DFT results

- Sc3Ge2Te in Pmmn: r2SCAN+rVV10 density 5.38 g cm⁻³, energy above the lowest-energy combination of other phases 59 meV per atom, cohesive energy 4.94 eV per atom, electronic density of states at the Fermi level N(EF) 0.44 per eV per atom
- Ti2FeCo3GaGe in P4/nmm: r2SCAN density 7.97 g cm⁻³, energy above the lowest-energy combination of other phases 39 meV per atom, cohesive energy 4.81 eV per atom, electronic density of states at the Fermi level N(EF) 0.28 per eV per atom
- LiInF4 in Pbcn: r2SCAN+rVV10 density 4.82 g cm⁻³, energy above the lowest-energy combination of other phases 9 meV per atom, cohesive energy 4.29 eV per atom
- NaNb8C6As4 in Pm: r2SCAN density 6.52 g cm⁻³, cohesive energy 6.35 eV per atom, electronic density of states at the Fermi level N(EF) 0.422 per eV per atom
- Pd6Hg2B in Fm-3m: r2SCAN density 12.70 g cm⁻³, energy above the lowest-energy combination of other phases -62 meV per atom, cohesive energy 3.82 eV per atom, electronic density of states at the Fermi level N(EF) 0.27 per eV per atom
- copper metasilicate in P4/m: r2SCAN+U+rVV10 density 3.30 g cm⁻³, energy above the lowest-energy combination of other phases 69 meV per atom
- potassium orthovanadate in P2_13: r2SCAN+U density 2.73 g cm⁻³, energy above the lowest-energy combination of other phases 17 meV per atom
- Pb3Bi24ThTe20Se5S3 in Cm: r2SCAN density 7.71 g cm⁻³, energy above the lowest-energy combination of other phases 63 meV per atom, cohesive energy 2.77 eV per atom, electronic density of states at the Fermi level N(EF) 0.26 per eV per atom